DFT results

| crystal | symmetry | case | functional | remark | result |
|---|---|---|---|---|---|
| double perovskite Sr2MgOsO6 | - | - | DFT-r2SCAN | - | total DOS at the Fermi energy calculated with SOC 0.36 per eV per atom |
| K2Na4Be2O5 | P42/mnm, no. 136 | F(O) center, Wyckoff site 8j, x = 0.23, y = 0.23, z = 0.36, optimal growth conditions for forming the defect | r2SCAN with HSE06 band edges | further charges may be stable | midgap formation energy 0.27 eV |
| CdSeTe (Te content 37.5%) | P63mc, no. 186 | randomly mixed alloy | r2SCAN+rVV10 | - | E_f -0.6 eV per atom |
| RbH2I3O9 | P1, no. 1 | Cl(O) center, position 1a, x/a = 0.0, y/b = 0.58, z/c = 0.06 | r2SCAN with HSE06 band edges | - | N_unpaired (q = +1) 0.00; N_unpaired (q = 0) 1; N_unpaired (q = -1) 0.00 |